Calculated properties

alpha-quartz GeO2, vacancy-fluorine pair (V_Ge–F_O), charge -3, atom: Ge with 1 F at 1.72 Å and 3 O at 1.74 to 1.75 Å, 1.7 Å from the defect by r2SCAN meta-GGA -> Bader charge of Ge (ground state) 2.56 e, change in the Bader charge of Ge (from the perfect crystal) 0.04 e
4H-polytype SiC, (0001) surface with bilayer steps, remaining dangling bonds terminated by H, reaction H(g) + CH3* → CH4(g) (abstraction by a radical) at a surface C atom at a step's edge, neighbouring C atom carrying H, lateral cell area 2.62 nm² by ωB97M-V//r2SCAN+rVV10 with a CCSD(T) cluster correction (remark: not checked against measurements) -> adsorption energy before reaction (negative if bound) 0.08 eV, reaction energy (from the separated reactants to the separated products) -1.26 eV, reaction energy (from the separated reactants to the adsorbed products, before desorption) -1.42 eV, desorption energy of the gaseous product 0.17 eV
non-crystalline In–Ga–Zn oxide with [In]:[Ga]:[Zn] = 3:2:1, Ga atom (bonded to 4 O; 3.15 Å from the defect) at interstitial H (charge -1; as H on metal; nearest metals Zn at 1.7 Å, Zn at 1.8 Å, Ga at 3.1 Å, Zn at 3.1 Å and Ga at 3.2 Å) by LAK on r2SCAN geometries (remark: such values missed their lab check; a learned potential made the glass; usually not the lowest form at this charge) -> quadrupole coupling C_Q of ⁷¹Ga 10.5 MHz
a Ga dangling bond (backed by three N) near the interface of SiO2 on the polar faces of Al0.25Ga0.75N, 0.6 Å into the Al0.25Ga0.75N from interface 1, the metal face, (0001), of Al0.25Ga0.75N against SiO2, total charge 0, reaction: among the atoms of Ga-H + HF, a step that breaks Ga-H and O-H and forms Al-F, Ga-O, Ga-O and H-H by HISS (remark: one path at one site in one model; a more direct path may be much lower; may include a change elsewhere in the stack; more than one step, with one saddle converged; not checked against measurements) -> forward barrier 0.96 eV, reverse barrier 0.20 eV
bixbyite In2O3, vacancy-tin pair (V_In–Sn_In), on In bonded to 6 O at 2.18 Å on average and In bonded to 6 O at 2.19 Å on average, magnetization 2 μB per cell at charge +2 and 1 μB per cell at charge +1 by HISS (remark: the host also self-traps holes; such values missed their lab check) -> vertical photoionization energy (hole release from charge +2) 2.39 eV
non-crystalline In–Ga–Zn oxide with [In]:[Ga]:[Zn] = 5:1:6, O atom (neighbours Zn at 2.02 Å (which has 4 O), Ga at 2.07 Å (5 O), Zn at 2.10 Å (4 O), In at 2.21 Å (5 O); 3.83 Å from the defect) at an O vacancy (charge +2; the missing O was bonded to 4 Zn; nearest metals Zn at 2.0 Å, Zn at 2.1 Å, Zn at 2.1 Å, Zn at 2.3 Å and Ga at 3.3 Å), convolved with a 1 eV broadening function, energies calibrated on the observed peak of ZnO by r2SCAN with a full core hole (remark: such values missed their lab check; a learned potential made the glass) -> onset of the O K-edge absorption (where the cross-section reaches 0.25 Mb) 531.16 eV, centroid of the O K-edge absorption (over 528 to 548 eV) 538.42 eV, peak energy of the O K-edge absorption (1st of 4 peaks) 532.1 eV, peak energy of the O K-edge absorption (2nd of 4 peaks) 534.3 eV, peak energy of the O K-edge absorption (3rd of 4 peaks) 535.9 eV, peak energy of the O K-edge absorption (4th of 4 peaks) 541.0 eV
Cl-precovered Rh(211) (5.6 Cl per nm²) with adsorbed SiH4, 1.07 nm² surface supercell by r2SCAN+rVV10//rev-vdW-DF2 (remark: the same calculation in rev-vdW-DF2 missed its lab check on clean surfaces; an adsorbed state may be short-lived; only a state on top of the layer, and a chemisorbed one may have been missed; it may split as it lands; the slab's lower magnetic state isn't used) -> adsorption energy (negative if bound) -0.21 eV
HCHO* on C6H6-precovered Mo(110), 1.7 C6H6 nm⁻², 1.75 nm² surface supercell by rev-vdW-DF2 -> shortest bond from adsorbate C to surface Mo 2.28 Å, shortest bond from adsorbate H to surface Mo 2.08 Å, shortest bond from adsorbate O to surface Mo 2.11 Å, longest C-H bond length within the adsorbate 1.15 Å, C-O bond length within the adsorbate 1.44 Å
amorphous In-Ga-O with In:Ga = 1:1, O atom (bonded to 2 In and 1 Ga; 2.58 Å from the defect) at an O vacancy with one H 2.1 Å away (charge -1; as H on metal; the missing O was bonded to 1 In and 2 Ga; the metals nearest to the vacant site are Ga at 1.4 Å, In at 1.7 Å, Ga at 2.5 Å, Ga at 3.4 Å and Ga at 3.4 Å) by HSE06 on r2SCAN geometries (remark: such values missed their lab check; a learned potential made the glass; the structure isn't a minimum in HSE06; metals trap two of the electrons, and in HSE06 such forms are almost never as stable as charge +1) -> quadrupole coupling C_Q of ¹⁷O 4.69 MHz
diffusion of the interstitial N along the Σ9 (221)[1-10] symmetric tilt grain boundary in CsCl-type RuAl by RPBE (remark: not checked against measurements) -> migration barrier (along [1-10]) 1.27 eV, migration barrier (along [11-4]) 1.88 eV, migration barrier in the easiest direction minus the bulk's -0.37 eV, migration barrier in the easiest direction minus the bulk's, plus the segregation energy -1.02 eV
gas-phase proton-transfer reaction SiF4 + CH3CH2OH → SiF3OCH2CH3 + HF by transition-state theory with Eckart tunneling on PW6B95-D3(BJ)//ωB97X-D3(BJ) (remark: the same calculation in ωB97M-V missed its lab check on rates) -> log10 of the rate constant in cm³ molecule⁻¹ s⁻¹ (100 °C, high-pressure limit) -24.3, log10 of the rate constant in cm³ molecule⁻¹ s⁻¹ (200 °C, high-pressure limit) -22.2, log10 of the rate constant in cm³ molecule⁻¹ s⁻¹ (300 °C, high-pressure limit) -20.8, log10 of the rate constant in cm³ molecule⁻¹ s⁻¹ (400 °C, high-pressure limit) -19.8
amorphous In-Ga oxide (In:Ga = 1:2), Ga atom (bonded to 5 O; to 4 O without the defect; 3.94 Å from the defect) at an O vacancy holding one H (charge +1; as H on metal; the missing O was bonded to 2 In and 2 Ga; nearest metals Ga at 1.9 Å, In at 2.1 Å, In at 2.3 Å, Ga at 2.5 Å and Ga at 3.7 Å) by r2SCAN meta-GGA (remark: not checked against measurements; a learned potential made the glass; the structure isn't a minimum in HSE06; without the cell's charged background, about 0.2 eV higher per unit of positive charge; with the core hole its sign may differ) -> initial-state Ga 1s binding-energy shift (relative to its element's mean in the defect-free film) 0.11 eV, initial-state Ga 1s binding-energy shift (relative to the same atom without the defect) -0.07 eV
TiSi [Pnma], Ru migration by the vacancy mechanism, on Ti's site, paired with a vacancy of Ti, axes b < c < a by RPBE on r2SCAN geometries (remark: the same calculation in r2SCAN missed its lab check) -> activation energy of diffusion at a fixed vacancy concentration 2.62 eV
Cl diffusion along the coincidence-site-lattice interface between Mo(110) and Ta-terminated WC-structured TaN(0001), 15:14 heterointerface supercell, azimuthal angle 0.4°, misfit strain of 1.4% and -0.7% accommodated in TaN by RPBE (remark: the same calculation in r2SCAN missed its lab check; an idealized interface) -> activation energy including any defect formation (along [-111]) 3.07 eV, activation energy including any defect formation (along [1-12]) 2.89 eV, activation energy in the easiest direction minus the bulk's -0.10 eV, activation energy in the easiest direction minus the bulk's, plus the segregation energy -0.54 eV
pristine NiAl(110), ordered monolayer of the thiol C18H38S (R-SH → RS* + ½ H2, R = octadecyl), 3.46 molecules/nm², 2 per cell by rev-vdW-DF2 (remark: this kind of calculation missed its lab check) -> monolayer thickness (from the uncoated surface's top atom to the molecules', not counting H) 15.6 Å
α-cristobalite SiO2(101) slab with single (Q3) silanols at a coverage of 4.9 nm⁻², Mo atom (in C10H26MoN3O; bonded to 3 N and O, and to O of the surface) of the adsorbed product of the step O-Mo(NtBu)2(NMe2)* + H2O → O-Mo(NtBu)(NHtBu)(NMe2)(OH)* (earlier: Mo(NtBu)2(NMe2)2 binds at O-H and loses NMe2 as HNMe2), surface coverage 0.61 nm⁻² by HSE06 ΔSCF on r2SCAN+rVV10 geometries (remark: not checked against measurements; the product may have lower forms; less sure for a transition metal in a compound) -> core-level Mo 3d5/2 binding-energy shift (relative to Mo bonded to 4 N in gaseous Mo(NtBu)2(NMe2)2) 1.79 eV
monoclinic Ga2O3, lithium-lithium pair (Li_Ga–Li_Ga), q = -1, S = 1/2, 4-fold and 4-fold coordinated Ga sites with mean O–Ga distances of 1.84 and 1.84 Å, approximate C2 symmetry by DD-PBE0 on HSE06 geometries -> net spin on all the Ga atoms -0.02 electrons, net spin on all the Li atoms 0.00 electrons, net spin on all the O atoms 1.02 electrons
pristine p(2×2)-reconstructed Ge(100) with buckled dimers, C atom (bonded to H, 2 C and Zr; one of 5 alike) of intact adsorbed ZrCp(NMe2)3, surface coverage 0.78 nm⁻² by r2SCAN on r2SCAN+rVV10 geometries (remark: less sure, as electrons probably drifted into a level that the hole pulls down) -> Bader charge of C (with the core hole, counting its charge) -1.27 e, adsorbate's gain of Bader electrons with the core hole (which overstates the charge transfer) 0.28
wurtzite BeO, vacancy-nitrogen pair (V_O–N_O), in the lowest-lying minimum on its diffusion path by HSE06 hybrid DFT (remark: a rival form or path lies close; not checked against measurements) -> relaxation volume (charge -1, Fermi level at the valence band top) 1.1 Å³, relaxation volume (charge -1, Fermi level at the conduction band bottom) -6.9 Å³
amorphous In-Zn oxide (In:Zn = 5:1), 102 O atoms, defect-free, quenched sample 3 by HSE06 on r2SCAN geometries (remark: such values missed their lab check; a learned potential made the glass) -> mean size of the quadrupole coupling C_Q of ¹⁷O (over all) 3.02 MHz, mean size of the quadrupole coupling C_Q of ¹⁷O (over the 27 bonded to 3 metals) 4.55 MHz, mean size of the quadrupole coupling C_Q of ¹⁷O (over the 73 bonded to 4 metals) 2.47 MHz
SnF4 (001) surface, reaction SnBr* + F* + SiBr4(g) → SnBr2* + SiFBr3(g) at a top Sn atom (originally bonded to 6 F), surface unit cell of 1.65 nm² by RPBE//r2SCAN+rVV10 (remark: not checked against measurements; a state may be metastable) -> reaction energy of the ligand's uptake 0.18 eV
HfS2 (P-3m1) with Br on 1.04% of the S sites (3.1×10²⁰ cm⁻³), bulk layered crystal, periodic array of neutral dopants, at the undoped r2SCAN+rVV10 lattice, no spin-orbit coupling by LAK on r2SCAN+rVV10 geometries (remark: not checked against measurements) -> shift on doping of the lowest level into which the conduction band edge splits -0.060 eV, spectral weight of the lowest level into which the conduction band edge splits 23 %, shift on doping of the second-lowest level into which the conduction band edge splits -0.015 eV, spectral weight of the second-lowest level into which the conduction band edge splits 58 %, shift on doping of the third-lowest level into which the conduction band edge splits 0.090 eV, spectral weight of the third-lowest level into which the conduction band edge splits 17 %
wurtzite Al0.67Sc0.33N(0001) capacitor with short-circuited Pt(111) electrodes, 8 cation planes thick, ordered alloy with zigzag chains of the rarer cation, fcc Pt strained to fit the film, abrupt single-domain model, with Ru in place of the metal of the electrode's first plane at its top interface, polarized away from the top interface, at the interface that the polarization points toward by r2SCAN+rVV10 (remark: not checked against measurements; an electrode reconstructed) -> areal density of contacts from the film's Al to the electrode's Pt 7.2 per nm², shortest length of contacts from the film's Al to the electrode's Pt 2.52 Å, mean length of contacts from the film's Al to the electrode's Pt 2.53 Å, areal density of contacts from the film's Sc to the electrode's Pt 14.5 per nm², shortest length of contacts from the film's Sc to the electrode's Pt 2.69 Å, mean length of contacts from the film's Sc to the electrode's Pt 3.12 Å
protolytic ligand substitution of IrCl3(g) with (CH3)2NNH2(g) that produces Ir(CH3N(CH3)NH)Cl2(g) and releases HCl(g) by ωB97X-D3(BJ) -> activation entropy at 298 K and 1 bar (from separated reactants, triplet path) -188.3 J/(mol K), zero-point contribution to the activation enthalpy (from separated reactants, triplet path) -7.6 kJ/mol